First-principles data

rev-vdW-DF2 run on α-cristobalite SiO2(101) with a single-silanol density of 4.9 nm⁻², band of the Si-O stretch of OH bonded to Hf and Si (one mode per cell) at the reacting site after the step O-HfCl3* + glycol → O-HfCl2(OCH2CH2OH)* + HCl (earlier: HfCl4 binds at O-H and loses Cl as HCl), 1.6 nm² surface cell (remark: such values missed their lab check in r2SCAN+rVV10; the product may have lower forms) finished: harm. freq. = 795 1/cm